DFT results

When K$_4$LiSn$_2$N$_3$ (potassium lithium tin nitride) (space group P4$_1$2$_1$2) is calculated with r2SCAN, the ρ is 2.51 g cm⁻³, the decomposition energy ΔE$_d$ (compound minus competing phases) is 36 meV/atom and the E$_{coh}$ is 2.84 eV atom⁻¹. When Y2Zr5O10N2 (space group P-1) is calculated with r2SCAN, the ρ is 5.65 g cm⁻³, the decomposition energy ΔE$_d$ (compound minus competing phases) is 20 meV/atom and the E$_{coh}$ is 7.36 eV atom⁻¹. We ran r2SCAN on Mn3SiC (space group Cmcm) and found that its ρ is 6.24 g cm⁻³, its decomposition energy ΔE$_d$ (compound minus competing phases) is -1 meV/atom, its E$_{coh}$ is 4.63 eV atom⁻¹ and its DOS at the Fermi level is 0.35 per eV per atom. When NiGeRuO$_5$ (space group P$\bar{1}$) is calculated with r2SCAN+U, the ρ is 6.52 g cm⁻³, the decomposition energy ΔE$_d$ (compound minus competing phases) is 40 meV/atom and the DOS at the Fermi level is 0.16 per eV per atom. When Sr$_3$PbSe$_4$ (strontium lead selenide) (space group I4/mmm) is calculated with r2SCAN+rVV10, the ρ is 5.42 g cm⁻³, the decomposition energy ΔE$_d$ (compound minus competing phases) is 3 meV/atom and the E$_{coh}$ is 4.43 eV atom⁻¹. We ran r2SCAN on Zr$_2$TaCu$_2$C$_3$ (zirconium tantalum copper carbide) (space group I4/mmm) and found that its ρ is 8.78 g cm⁻³, its E$_{coh}$ is 6.83 eV atom⁻¹ and its DOS at the Fermi level is 0.289 per eV per atom. We ran r2SCAN on NaCa$_3$MgAlIr$_2$O$_{12}$ (space group I4$_1$/a) and found that its ρ is 5.82 g cm⁻³, its decomposition energy ΔE$_d$ (compound minus competing phases) is 23 meV/atom, its E$_{coh}$ is 5.25 eV atom⁻¹ and its DOS at the Fermi level is 0.00 per eV per atom. We ran r2SCAN on Zr3TaRe4 (space group Im-3m) and found that its ρ is 14.36 g cm⁻³, its decomposition energy ΔE$_d$ (compound minus competing phases) is 106 meV/atom, its E$_{coh}$ is 7.19 eV atom⁻¹ and its DOS at the Fermi level is 0.57 per eV per atom.